Calculations on ZnCo2SbO6 (space group #1) with r²SCAN+U yield a hole effective mass at 17° from the normal to the bc plane of 2.1 mₑ, a hole effective mass at 3 degrees from the crystallographic c direction of 4.9 mₑ and a hole effective mass along a direction 20° from [110] of 9.6 mₑ.
Calculations on Na2BO2(OH) (space group #62) with r²SCAN yield an a-axis hole effective mass of 1.9 mₑ, a c-axis hole mass mh,c of 3.6 mₑ and a hole mass along the b-axis of 38 mₑ.